Sn5Se6 in #166 was studied in LDA, where its N(E) within ~0.4 eV of E_F equals 0.453 states/eV per atom.

MnCu14Ge in #123 was studied in PBEsol, where its N(E) within ~0.4 eV of E_F equals 0.382 states/eV per atom, its spin polarization ratio near the Fermi energy equals -16.68 %, its G_Hill equals 50.22 GPa, its modulus of elasticity (Hill average) equals 136.3 GPa, its elastic modulus C11 equals 246.5 GPa and its elastic modulus C12 equals 85.92 GPa.